{"compound": "amorphous In-Ga-Zn oxide (In:Ga:Zn = 3:1:2)", "system": "O atom (neighbours Ga at 1.84 Å (which has 4 O), Zn at 1.95 Å (4 O), Ga at 1.96 Å (5 O); 2.96 Å from the defect) at an O vacancy (charge 0; the missing O was bonded to 1 In, 1 Ga and 2 Zn; nearest metals In at 1.4 Å, Zn at 1.8 Å, Zn at 2.6 Å, Ga at 3.0 Å and Ga at 3.6 Å)", "method": "LAK ΔSCF on r²SCAN geometries", "remark": "not checked against measurements; a learned potential made the glass", "ΔBE(O 1s) relative to the O mean in the defect-free film [eV]": 0.26}
{"compound": "low-density a-InGaZnO4 (ρ = 5.24 g/cm³)", "system": "O atom (neighbours Zn at 1.88 Å (which has 4 O), Zn at 1.93 Å (4 O), In at 2.01 Å (5 O); 2.99 Å from the defect) at an O vacancy holding one H (charge +1; as H on metal; the missing O was bonded to 2 In and 2 Zn; nearest metals In at 2.2 Å, Zn at 2.3 Å, Zn at 3.2 Å, In at 3.3 Å and Ga at 3.5 Å)", "method": "r²SCAN ΔSCF", "remark": "not checked against measurements; a learned potential made the glass; includes a lasting rearrangement of the glass; without the cell's charged background, about 0.2 eV higher per unit of positive charge", "ΔBE(O 1s) relative to the O mean in the defect-free film [eV]": -0.62}
{"compound": "α-cristobalite SiO2 (101) with silanol number αOH = 4.9 nm⁻² (single silanols)", "system": "O atom (in C10H18HfNO; bonded to C and Hf; accepting an H bond from O) of the adsorbed product of the step O-Hf(C5H5)(NMe2)2* + iPrOH → O-Hf(C5H5)(NMe2)(OiPr)* + HNMe2 (earlier: HfCp(NMe2)3 binds at O-H and loses NMe2 as HNMe2), at a coverage of 0.61/nm²", "method": "r²SCAN ΔSCF on r²SCAN+rVV10 geometries", "remark": "not checked against measurements; the product may have lower forms", "core-level O 1s binding-energy shift (relative to O bonded to H and C in gaseous iPrOH) [eV]": -1.62, "initial-state part of the O 1s shift (relative to O bonded to H and C in gaseous iPrOH) [eV]": 0.58, "final-state (screening) part of the O 1s shift (relative to O bonded to H and C in gaseous iPrOH) [eV]": -2.20}
{"compound": "m-hafnium oxide", "system": "V(O)–V(O), charge -2, on the O site with 4 Hf at 2.14 to 2.25 Å, atom: O with 3 Hf at 2.00 to 2.33 Å, 4.0 Å from the defect", "method": "HSE06 ΔSCF on r²SCAN geometries", "remark": "such values missed their lab check; the ground state's spin is unsure", "ΔEB(O 1s) relative to the same site in the perfect lattice [eV]": -0.72, "O 1s XPS chemical shift vs. the mean of all oxygen sites in the defect-free crystal [eV]": -0.98}
{"compound": "amorphous In-Ga-Zn-O (In:Ga:Zn = 5:1:3)", "system": "O atom (neighbours In at 2.04 Å (which has 5 O), In at 2.04 Å (5 O), In at 2.13 Å (6 O); 2.35 Å from the defect) at an O vacancy (charge +2; the missing O was bonded to 3 In and 1 Zn; nearest metals In at 2.3 Å, In at 2.7 Å, Zn at 2.7 Å, In at 2.8 Å and In at 3.4 Å)", "method": "r²SCAN ΔSCF", "remark": "not checked against measurements; a learned potential made the glass; includes a lasting rearrangement of the glass; without the cell's charged background, about 0.2 eV higher per unit of positive charge", "ΔBE(O 1s) relative to the O mean in the defect-free film [eV]": -0.48}
{"compound": "HfZrO4 (HZO)", "space_group": "Pc", "system": "H(i)–Si(Hf), polar orthorhombic phase, Hf and Zr in alternate (001) planes, charge +1, atom: O with 1 H at 0.98 Å, 1 Si at 1.81 Å, 1 Zr at 2.58 Å and 1 Hf at 2.64 Å, 1.0 Å from the defect", "method": "PBEsol ΔSCF on r²SCAN geometries", "remark": "such values missed their lab check", "ΔEB(O 1s) relative to the same site in the perfect lattice [eV]": 1.91, "O 1s XPS chemical shift vs. the mean of all oxygen sites in the defect-free crystal [eV]": 1.69}
{"compound": "HfSiO4", "space_group": "I41/amd", "system": "vacancy of O, charge +2, atom: O with 2 Si at 1.65 to 1.76 Å and 1 Hf at 2.29 Å, 4.2 Å from the defect", "method": "HSE06 ΔSCF on r²SCAN geometries", "remark": "such values missed their lab check", "EB(O 1s) − EB(O 1s, perfect crystal) [eV]": 1.80}
{"compound": "amorphous In-Ga-Zn-O (In:Ga:Zn = 4:2:3)", "system": "O atom (neighbours Zn at 1.94 Å (which has 4 O), In at 2.05 Å (5 O), In at 2.16 Å (5 O)), defect-free, melt-quenched sample 1", "method": "HSE06 ΔSCF on r²SCAN geometries", "remark": "not checked against measurements; a learned potential made the glass", "ΔBE(O 1s) relative to the O mean in the defect-free film [eV]": -0.01}